With HSE06 hybrid DFT, we obtain for Ac2NpN2Te2 (space group C2/m) a calculated least direct gap of 0.97 eV.

Calculations on Ba<sub>2</sub>AgZn<sub>3</sub>Ge<sub>4</sub> (space group P-4m2) with r2SCAN meta-GGA yield an interband ε2 (3 eV) of 15 and an interband ε2 (5 eV) of 7.2.

Calculations on Rb2UOCl5 (space group I4mm) with r²SCAN+U yield an energy above hull of 34 meV/atom and a density of 3.67 g/cm³.

Calculations on Ba<sub>2</sub>PdPt<sub>4</sub>Ga<sub>3</sub> (space group P-4m2) with r2SCAN meta-GGA yield a mean Bader charge (Ba) of 1.31 e, a mean Bader charge (Pd) of -0.25 e, a mean Bader charge (Pt) of -0.99 e and a mean Bader charge (Ga) of 0.52 e.

With r²SCAN+U shifted to the HSE06 gap, we obtain for CuCo<sub>2</sub>F<sub>6</sub> (space group P4<sub>2</sub>/mnm) a refractive index at 589 nm (across c) of 1.59 and a refractive index at 589 nm (along c) of 1.62.

Calculations on La3PdAg (space group P-1) with r2SCAN meta-GGA yield a field gradient Vzz (Pd) of 7.42 ×10²¹ V/m², a field gradient's asymmetry (Pd) of 0.98, a quadrupole coupling size (Pd) of 118 MHz, a highest NQR line (Pd) of 31.4 MHz, a field gradient Vzz (Ag) of 8.51 ×10²¹ V/m² and a field gradient's asymmetry (Ag) of 0.52.

Calculations on Sr<sub>2</sub>InIO<sub>6</sub> (space group C2/m) with r2SCAN meta-GGA yield a volume of 14.3 Å³/atom.

Calculations on FeGeSi<sub>30</sub> (space group P1) with HSE06 hybrid DFT yield a calculated band gap with spin-orbit coupling of 1.22 eV.

Calculations on Cs<sub>2</sub>AcPuO<sub>6</sub> (space group Fm-3m) with r²SCAN+U yield a formation energy of -2.65 eV/atom.

With r2SCAN meta-GGA, we obtain for Y<sub>3</sub>MgN (space group Cmmm) a bulk modulus of 69 GPa.

Calculations on Ta<sub>3</sub>B<sub>4</sub> (space group Immm) with r2SCAN meta-GGA yield a unscreened plasma energy of free electrons of 6.13 eV, a least unscreened plasma energy over polarisations of 5.69 eV, a lowest plasmon of 23.73 eV, a plasmonic quality −ε1/ε2 at 633 nm of 0.16, a sunlight absorbed by an opaque piece of 38 % and a daylight through a 10 nm film of 26 %.

With r2SCAN meta-GGA, we obtain for AlIrO4 (space group Cmmm) an interband ε2 (3 eV) of 4.1 and an interband ε2 (5 eV) of 1.8.

Calculations on La<sub>2</sub>Rh<sub>5</sub>Cu<sub>2</sub>Sb (space group P4/mbm) with r2SCAN meta-GGA yield an electrons per atom (filled shells, Cu 3d) of 9.6, a band centre from the Fermi level (filled shells, Cu 3d) of -3.06 eV, an electrons per atom (filled shells, Sb 5s) of 1.5, a band centre from the Fermi level (filled shells, Sb 5s) of -10.02 eV, an electrons per atom (filled shells, Sb 5p) of 3.3 and a band centre from the Fermi level (filled shells, Sb 5p) of -3.71 eV.

Calculations on BaAgZnSb<sub>2</sub> (space group I-4m2) with r²SCAN+rVV10 yield a quadrupole coupling size (Sb) of 205 MHz and a highest NQR line (Sb) of 58.3 MHz.

Calculations on CsYbCoO<sub>3</sub> (space group Cmcm) with r²SCAN+U yield a formation energy of -2.21 eV/atom.

With r2SCAN meta-GGA, we obtain for BaAg<sub>2</sub>CuF<sub>8</sub> (space group I-4) a site moments (Cu) of 0.73 μB.

With r2SCAN meta-GGA, we obtain for Y<sub>2</sub>Ag<sub>3</sub>MgSe<sub>6</sub> (space group C2/m) a permittivity at 633 nm (ε1) of 6.1 and a permittivity at 633 nm (ε2) of 0.61.

Calculations on Rb<sub>2</sub>SbO(OH)<sub>5</sub> (space group P-1) with r²SCAN shifted to the HSE06 gap yield a refractive index at 589 nm (at 32° from a) of 1.63, a refractive index at 589 nm (at 26° from b) of 1.64 and a refractive index at 589 nm (at 35° from c) of 1.66.

With r2SCAN meta-GGA, we obtain for Mn4GeSiC2 (space group P-6m2) a colour CIELAB (L*) of 78, a colour CIELAB (a*) of 4, a colour CIELAB (b*) of 4 and a colour CIELAB (C*) of 6.

Calculations on C<sub>28</sub>H<sub>24</sub>N<sub>2</sub>O<sub>4</sub>S<sub>2</sub> (space group P-1) with r²SCAN+rVV10 yield an electron mass (along b) of 1.7 m_e and an electron mass (at 8° from [10−1]) of 15 m_e.

Calculations on Y(SeO<sub>4</sub>)F (space group C2/m) with r2SCAN meta-GGA yield an electrons per atom (filled shells, F 2p) of 5.6 and a band centre from the valence band top (filled shells, F 2p) of -1.87 eV.

With r2SCAN meta-GGA, we obtain for Pd2CuSn4 (space group R-3m) a volume of 20.8 Å³/atom.

With r2SCAN meta-GGA, we obtain for Cs2BrClF8 (space group Immm) a hole mass (along a) of 5.3 m_e, a hole mass (along b) of 10 m_e and a hole mass (along c) of 50 m_e.

Calculations on La<sub>2</sub>Pd<sub>4</sub>ZnSb<sub>3</sub> (space group P-4m2) with r2SCAN meta-GGA yield a resistivity times mean free path along worst axis of 32.5 ×10⁻¹⁶ Ω m².